Calculated properties

TiMo2Se6 (space group P3m1), -1.5% (0001) biaxial strain | r2SCAN+D3(BJ) | out-of-plane strain normal to (0001) 0.841 %
InCdGaF6 (space group P312), +2.4% biaxial strain in the (0001) plane | r2SCAN meta-GGA | out-of-plane strain normal to (0001) -4.306 %
YSc2In2N5 (space group R-3m), -1.5% (0001) biaxial strain | r2SCAN meta-GGA | out-of-plane strain normal to (0001) 0.795 %
Pb3SnS4 (space group R-3m), +1.2% (0001) biaxial strain | r2SCAN meta-GGA | out-of-plane strain normal to (0001) -1.232 %
In2Ga2STe3 (space group P3m1), +1.5% biaxial strain in the (0001) plane | r2SCAN+D3(BJ) | out-of-plane strain normal to (0001) -0.985 %
ordered MoS0.5SeTe0.5 (space group R3m), -1.2% (0001) biaxial strain | r2SCAN+D3(BJ) | out-of-plane strain normal to (0001) 0.718 %
ordered AlP0.5Sb0.5 (space group R3m), +2.4% (0001) biaxial strain | r2SCAN meta-GGA | out-of-plane strain normal to (0001) -1.121 %
LiNbO3-type ZnTiO3, +1.5% (0001) biaxial strain | r2SCAN meta-GGA | out-of-plane strain normal to (0001) -1.306 %
InSbGeTe4 (space group R3m), +1% (0001) biaxial strain | r2SCAN+rVV10 | out-of-plane strain normal to (0001) -1.097 %
GaBP2 (space group R3m), +1% (0001) biaxial strain | r2SCAN meta-GGA | out-of-plane strain normal to (0001) -0.322 %
rhombohedral As2Te3, +1.6% (0001) biaxial strain | r2SCAN+D3(BJ) | out-of-plane strain normal to (0001) -2.028 %
ordered Mg0.5Hg0.5Se0.75Te0.25 (space group P3m1), -1% (0001) biaxial strain | r2SCAN meta-GGA | out-of-plane strain normal to (0001) 0.840 %
W2N (space group P63/mmc), +0.8% (0001) biaxial strain | r2SCAN meta-GGA | out-of-plane strain normal to (0001) -0.464 %
Lu2AsBi (space group R-3m), +2.4% (0001) biaxial strain | r2SCAN meta-GGA | out-of-plane strain normal to (0001) -1.871 %
Sc5Al2N7 (space group R-3m), +0.5% biaxial strain in the (0001) plane | r2SCAN meta-GGA | out-of-plane strain normal to (0001) -0.187 %
Be3Zn3S5Se (space group P3m1), -1% biaxial strain in the (0001) plane | r2SCAN meta-GGA | out-of-plane strain normal to (0001) 0.483 %